## the product complex of the gas-phase ligand exchange GaH2(C2H5) + AlH3 → GaH3 + AlH2(C2H5), singlet
ωB97X-D3(BJ) results
d(Al–C) for the bond formed by the reaction: 1.95 angstrom
Al-C Mayer bond order (bond formed by the reaction): 1.05

## HfO$_2$ film on the Ge(001) substrate, added F atom (bonded to 1 Ge at 1.82 Å and 1 Hf at 2.43 Å with an angle of 156°; 0.7 Å into the amorphous HfO2 from the interface) at a Ge dangling bond (backed by three Ge) with added F (charge 0; at the interface) in a stack
r2SCAN ΔSCF on HSE06 geometries results
remark: atoms' shifts narrowly missed their lab check; one small model of the interface
F 1s BE (vs. Ge VBM, calibrated to one measured peak): 684.96 eV

## amorphous Si$_2$N$_2$O with 1.7 × 10¹⁴ NH$_2$/cm², 3.4 × 10¹⁴ OH/cm² and 3.4 × 10¹⁴ NH/cm², etch step (*N)(*O)2SiF + HF(g) + NH3(g) → (*N)(*O)SiF2 + *OH + NH3(g) (HF breaking the Si-O back bond, with NH3 as the proton's relay), Si centre, starting bond lengths Si–F 1.59 Å, Si–O 1.62 Å, Si–O 1.62 Å, Si–N 1.70 Å, 1.62 Å bond cleaved, surface area per cell 1.18 nm²
HSE06-D3(BJ)//r2SCAN+rVV10 results
remark: its edge-sharing tetrahedra may be unusually reactive; one patch of a glass that a learned potential made; one site of one small amorphous model; the surface is metastable, as it has a lower form
calculated thin-slab E$_{gap}$ incl. surface states after reaction and desorption of any volatile product: 5.31 eV
highest occupied energy level of the slab relative to vacuum after the reaction step and removal of any gaseous product: -6.79 eV
slab LUMO energy vs. vacuum after reaction, with any gas-phase product removed: -1.48 eV

## zinc-blende InP, (O$_\text{P}$ + Si$_\text{In}$) complex, charge 0, Cs symmetry, atom: the defect's Si, with 1 O and 3 P as neighbours
r2SCAN results
largest principal self-force constant with all other atoms frozen: 34.2 eV/Å²
on-site force constant along the intermediate principal axis (all other atoms fixed): 14.0 eV/Å²
lowest eigenvalue of the single-atom Hessian (all other atoms frozen): 10.6 eV/Å²

## Sr,Ta-codoped polar orthorhombic Hf$_{0.5}$Zr$_{0.5}$O$_2$ (Pca2₁) with 3.12% Sr and 6.25% Ta on the cation sites, stress-free boundary conditions, one quasirandom Zr$_{15}$Hf$_{14}$Ta$_2$SrO$_{64}$ simulation cell, whole-cell polarization switching that swaps polar and spacer layers
PBEsol results
remark: not checked against measurements
energy barrier for polarization reversal: 53.5 meV per formula unit
energy of the polarization-reversed state with respect to the starting state, for a fixed dopant arrangement: 0.5 meV per formula unit
½ΔP on switching, c-axis component: 54.3 μC/cm2

## vapor-phase ligand metathesis of MoH$_3$Cl$_2$ with BH$_3$ giving MoH$_4$Cl and BH$_2$Cl
ωB97X-D3(BJ) results
Mo–Cl bond distance (reacting bond, first reactant): 2.22 angstrom
Mayer's bond order for the reacting molybdenum-chlorine bond in the first-listed reactant: 1.10
Hirshfeld charge of Mo in the first reactant: 0.53 e
B–H bond length (reacting bond, second reactant): 1.20 angstrom
B–H Mayer bond order in the second reactant (reacting bond): 0.98
net atomic charge of B in the second reactant from Hirshfeld analysis: 0.18 e

## Pca2₁ ZrO$_2$ with 3.12% Al on cation sites and 1.56% H on anion sites, stress-free boundary conditions, one quasirandom Zr$_{31}$AlO$_{63}$H simulation cell, whole-cell polarization switching that swaps polar and spacer layers
r2SCAN results
remark: not checked against measurements
energy barrier for polarization reversal: 38.6 meV per formula unit
energy of the polarization-reversed state with respect to the starting state, for a fixed dopant arrangement: 15.8 meV per formula unit
½ΔP on switching, c-axis component: 48.1 μC/cm2

## diamond cubic Si (space group Fd$\bar{3}$m), (In$_\text{Si}$ + Se$_\text{Si}$) complex, global-minimum configuration found for each charge state
r2SCAN results
P$_{min}$ (q = 0), lowest principal value of the elastic dipole tensor P$_{ij}$ (P > 0 for expansion): 5.5 eV
median of the three elastic dipole tensor eigenvalues for the defect with charge 0 (positive when the crystal tends to expand): 11.2 eV
highest principal component of the elastic dipole tensor, P$_{max}$ (charge state 0, positive for expansion of the host): 11.2 eV

## Ru(0001), with a full layer of H in fcc hollows, Si atom (in a molecule with no bond to the surface; bonded to N and 3 C) of intact adsorbed SiMe3(NEt2), coverage 0.99 per nm²
PBEsol ΔSCF on r2SCAN+rVV10 geometries results
remark: its lab check passed, but had no case like this; at best metastable, as a reacted form is lower; the hole is probably overscreened in this small cell
binding energy of the Si 2p3/2 photoemission line (zero at the Fermi level, calibrated using one measured line): 100.11 eV

## non-crystalline In-Zn oxide of metal composition In:Zn = 5:1, Zn atom (bonded to 4 O; 3.57 Å from the defect) at an O vacancy holding two H (charge +2; as one H on metal and a hydroxyl; the missing O was bonded to 3 In; nearest metals In at 1.9 Å, In at 2.2 Å, In at 2.7 Å, In at 3.1 Å and In at 3.3 Å)
r2SCAN results
remark: not checked against measurements; a learned potential made the glass; without the cell's charged background, about 0.2 eV higher per unit of positive charge; with the core hole its sign may differ
initial-state Zn 1s core-level binding energy shift relative to the Zn average in the defect-free film: 0.02 eV
defect-induced initial-state shift in the Zn 1s binding energy of the same atom: -0.01 eV

## 3-atom indium nucleus on the surface of monolayer MoTe$_2$, minimum-energy configuration found, non-reacted with the surface
rev-vdW-DF2 results
remark: the same calculation in r2SCAN+rVV10 missed its lab check; a cluster changed between flat and heaped in this method
E$_b$ = [n E$_{adatom}$/slab − E$_{cluster}$/slab − (n − 1) E$_{slab}$]/n: 0.31 eV
energy to remove one atom from the cluster as an isolated adatom: 0.60 eV
average binding energy per atom of the supported cluster, free-atom reference (positive = bound): 1.50 eV

## RuSi (space group Pm$\bar{3}$m), vacancy-mediated nickel diffusion, Si-site substitutional–vacancy pair, vacancy also on the Si site
optB86b-vdW on r2SCAN geometries results
remark: not checked against measurements; activation energies built on it missed their lab check
migration energy for three-dimensional diffusion: 2.71 eV
highest saddle-point energy for solute jumps, relative to the most stable solute–vacancy pair: 2.71 eV

## gas-phase reaction W(CO)5(NMe3) → W(CO)5 + NMe3
PBE0-D3(BJ) results
remark: this method missed its lab check
entropy of reaction, ΔS$_{rxn}$ (T = 298 K, P = 1 bar): 165 J/(mol K)

## Al(111) (clean surface), F atom (in F4W; bonded to W, and to Al of the surface; one of 3 alike) of the adsorbed product of the step WF5* → WF4* + F* (earlier: WF6 dissociates at its bond to F), adsorbed at a surface density of 0.91 × 10¹⁴ per cm²
r2SCAN ΔSCF on r2SCAN+rVV10 geometries results
remark: not checked against measurements; not fully relaxed in its magnetic state; may be in another magnetic state; the product may have lower forms
F 1s binding energy shift relative to F bonded to W in gas-phase WF$_6$ (work function of the adsorbate-free surface added): -3.89 eV
F 1s BE shift, initial-state part (adsorbate-free surface WF added, reference: F bonded to W in gas-phase WF$_6$): -0.79 eV
electronic relaxation part of the work-function-corrected fluorine 1s XPS shift vs. F attached to W in WF$_6$ vapour (Φ of the adsorbate-free surface added): -3.10 eV

## excess chlorine atom in a-Al$_{60}$Ti$_{40}$, one simulation cell, energetically preferred site, four Ti atoms at 2.42, 2.45, 2.45 and 2.50 Å, ZPE neglected
RPBE on rescaled r2SCAN geometries results
remark: not checked against measurements; a site's energy may be too low, if the glass itself settled; a most stable site has a host atom moved to another place, and a lower one may have been missed; a learned potential made the glass
E$_{sol}$ (most stable site, per atom, vs. Cl$_2$ gas): -0.17 eV

## a-HfO$_2$/a-Al$_2$O$_3$ interface with a nearby oxygen vacancy, interface 1, depth 4.1 Å into a-HfO$_2$, 3 hafnium neighbors
TASK results
remark: one site in one model; the glass itself may hold the carrier; the same calculation in HSE06 missed its lab check
(0/-1) charge transition level above the VBM of amorphous HfO$_2$: 4.48 eV
(-1/-2) charge transition level above the VBM of amorphous HfO$_2$: 4.64 eV

## adsorbate-free NiAl(110), ordered monolayer of the thiol C11H25NS (R-SH → RS* + ½ H2, R = 11-aminoundecyl), 4.33 molecules per square nanometre, with 1 in the computational cell
rev-vdW-DF2 results
number of gauche torsions along the tails, N$_g$: 0 per cell
⟨N$_{bonds}$⟩ (molecule–surface): 3 per molecule
average S–Ni bond length (molecule–surface): 2.27 angstrom
bond distance between the adsorbate S and the surface Al: 2.65 angstrom

## La$_2$O$_3$(0001) (hexagonal, hydroxylated, 10.0 OH/nm²), band of the bend of OH bonded to three La (one mode per cell) at the reacting site after the step O-H* + SiMe3(NMe2) → O-SiMe3* + HNMe2, cell area 1.2 nm²
PBEsol results
remark: not checked against measurements; one of several forms of this termination; the product may have lower forms; rough, from few k-points
infrared band strength per cell, summed over the two in-plane axes: 150 km/mol

## an extra F atom in amorphous W64B20N16, mean over cells, without zero-point energy
PBEsol on rescaled r2SCAN geometries results
remark: not checked against measurements; a most stable site has a host atom moved to another place, and a lower one may have been missed; a site's energy may be too low, if the glass itself settled; a cell of the glass isn't fully settled; a learned potential made the glass
E$_{sol}$ (most stable site, per atom, vs. F$_2$ gas): -2.28 eV

## non-crystalline In-Zn oxide of metal composition In:Zn = 1:5, O atom (neighbours Zn at 1.84 Å (which has 4 O), Zn at 1.98 Å (4 O), Zn at 2.05 Å (5 O), In at 2.16 Å (6 O)), non-defective cell, melt-quench realization 3
r2SCAN results
remark: not checked against measurements; a learned potential made the glass
initial-state O 1s core-level binding energy shift relative to the O average in the defect-free film: -0.72 eV

## gas-phase reaction of RhCl(PF₃) with H₂S giving the oxidative-addition product RhH(SH)Cl(PF₃)
PBE0-D3(BJ)//ωB97X-D3(BJ) results
remark: the same calculation in ωB97M-V missed its lab check on transition metals' reaction enthalpies
ΔH of reaction at 298 K: -115.1 kJ/mol

## InGaZnO4 (space group P2/m), interstitial N, Ga and Zn ordered in rows, charge 0, spin 1/2, about Cs symmetry, nucleus: Zn with 4 O at 1.96 to 1.99 Å, 3.22 Å from the atom with the most spin, mean of 2 alike
r2SCAN on HSE06 geometries results
eQV_zz/h (⁶⁷Zn): 9.73 MHz
integrated spin magnetization in the atom's Voronoi volume: 0.001 electrons

## zinc-blende GaAs (space group F-43m), Si on As's site next to a vacancy of Ga, net spin 1 μB at charge -1 and 0 μB at charge -2
HISS results
remark: one charge is never the lowest (negative U); such barriers missed their lab check, and real ones can be far lower
Marcus barrier height for electron trapping at the defect with charge -1: 0.62 eV
Marcus hole-capture barrier, q = -2: 0.11 eV

## O vacancy with 2 N in place of 2 O beside it near the interface of orthorhombic Hf0.5Zr0.5O2(100) on amorphous Al2O3, z = 0.0 Å into amorphous Al$_2$O$_3$, with z = 0 at interface 1
HSE06 results
remark: one site in one model; a lower structure may be missing; involves a charge at which two N have bonded as N2 or its anion; includes a wider rearrangement of the stack; not checked against measurements
passivation reaction energy (negative if exothermic) exchanging atoms with N2 molecules and O2 molecules (Fermi level at mid-gap of orthorhombic Hf0.5Zr0.5O2): 7.92 eV

## alpha-Al2O3 (space group R-3c), Ca on Al's site next to La on Al's site, charge 0, spin 1/2, about C1 symmetry, nucleus: Al with 6 O at 1.86 to 1.99 Å, 1.86 Å from the atom with the most spin
PBEsol on HSE06 geometries results
remark: the isotropic part lacks core polarization
²⁷Al Fermi contact coupling A$_{iso}$: -9.38 MHz
²⁷Al dipolar hyperfine coupling b (A$_∥$ = a$_{iso}$ + 2b): 0.58 MHz

## cubic Y2O3 (space group Ia-3), interstitial O, net spin 0 μB at charge 0 and 1 μB at charge -1, in a metastable form at charge 0
DD-r2SCAN results
remark: a lower electronic state was found; one charge is never the lowest (negative U); one vibration describes it poorly; from an extrapolated curve; such barriers missed their lab check, and real ones can be far lower
Marcus barrier height for electron trapping at the defect with charge 0: 0.00 eV

## InAlP2 (space group P-4m2), Nb on In's site, with the pure elements as reservoirs
r2SCAN with HSE06 band edges results
remark: not checked against measurements
formation energy ΔE$_f$ with the Fermi level at the center of the bandgap: 1.15 eV
lowest-formation-energy charge state at midgap: 0.00 e

## unmodified copper (100), ordered monolayer of the phosphonic acid C11H23O3P (R-PO(OH)2 → RPO3H* + ½ H2, R = undec-10-enyl), 5.26 molecules per square nanometre, with 2 in the computational cell
optB88-vdW on rev-vdW-DF2 geometries results
remark: not checked against measurements; noisy by about 0.05 eV
bare-substrate work function: 4.83 eV

## amorphous Ga-Zn oxide (Ga:Zn = 1:2), O atom (bonded to 4 Zn; 3.25 Å from the defect) at an O vacancy (charge +2; the missing O was bonded to 4 Zn; nearest metals Zn at 1.9 Å, Zn at 2.1 Å, Zn at 2.4 Å, Zn at 3.0 Å and Zn at 3.3 Å)
LAK on r2SCAN geometries results
remark: such values missed their lab check; a learned potential made the glass
¹⁷O NMR quadrupolar coupling parameter C_Q: 2.33 MHz

## gaseous ZrH4, name: zirconium tetrahydride
B2GP-PLYP-D3(BJ)//ωB97X-D3(BJ) results
remark: this method's mean absolute error is over its lab check's limit
EA_ad: 0.87 eV

## shorted capacitor of polar (Pca21) ZrO2 (001) on Ti-ended TiN(111) and under Mo(110), 8 cation planes thick, rock-salt TiN and bcc Mo strained to fit the film, abrupt single-domain model, polarization counted from cubic fluorite
PBEsol on r2SCAN+rVV10 geometries results
remark: not checked against measurements; a band edge is near the Fermi level in r2SCAN+rVV10, so carriers may spill into the film; electrons in the film probably pin an interface's barrier; such voltages were far off in lab checks, mostly with the wrong sign
built-in voltage V$_{bi}$ (top minus bottom electron barrier, D = 0): 0.78 V

## rupture of the Hf–N bond of HfF$_3$-NH$_2$ (a molecular model of the oxidised surface of hafnium nitride) by the HF$_2$⁻ anion in water, explicit solvation by 3 further H2O, 1 mol dm⁻³ etchant, mechanism in which the metal first coordinates the new ligand
DLPNO-CCSD(T)/CBS//B3LYP-D4 plus ωB97M-V/SMD solvation results
remark: this method missed its lab check; includes the metal's uptake of water; the metal may hold too few waters
ΔG of the reactant complex vs. separated reactants (25 °C): -154.1 kJ/mol
free energy of TS1 (Hf–F formation with H transfer) relative to the isolated reactants at 25 °C: -122.8 kJ/mol
free energy of intermediate 1 (bond not yet cleaved, new ligand other than water bound to the metal) at 25 °C with respect to the separated reactants: -189.9 kJ/mol
free energy of the second transition state (formation of the Hf–F bond) relative to the isolated reactants at 25 °C: -164.2 kJ/mol
Gibbs free energy of the second intermediate (bond intact, new non-water ligand on the metal) relative to the separated reactants at 25 °C: -234.0 kJ/mol
G$_{rel}$ of the 3rd TS (Hf-N bond-breaking step, T = 25 °C, zero at isolated reactants): -181.2 kJ/mol